α-cristobalite SiO2(101) surface with 4.9 single silanol groups/nm², reaction O-SiHCl(OH)* + H2O → O-SiH(OH)2* + HCl (co-reactant's ligand exchange; following O-H* + SiHCl3 → O-SiHCl2* + HCl and then O-SiHCl2* + H2O → O-SiHCl(OH)* + HCl; the grafted Si is bonded to one O of the surface), simulation box cross-sectional area: 1.63 nm2 by r2SCAN+rVV10 => highest occupied level of the slab (before the step, relative to vacuum) -8.20 eV, lowest unoccupied level of the slab (before the step, relative to vacuum) -1.55 eV, highest occupied level of the slab (after the step, with any gaseous product gone, relative to vacuum) -8.00 eV, lowest unoccupied level of the slab (after the step, with any gaseous product gone, relative to vacuum) -1.58 eV